Computed values

According to TPSS, In3GaP4 (Pm-3m) (remark: doubtful: it includes the strain energy of another functional's geometry) has a mixing energy relative to InP and GaP in the Fm-3m structure of 33.60 meV atom⁻¹.
According to PET-MAD-S 1.6 (machine-learned potential), InGaP2 (P4/mmm) has a mixing energy relative to InP and GaP in the Fm-3m structure of 50.12 meV atom⁻¹.